Computed values

| compound | symmetry | functional | V/N [Å^3/atom] |
|---|---|---|---|
| PbSbNO2 | Ima2 | PBEsol | 13 |
| DyRuSi3 | I4mm | r2SCAN | 17 |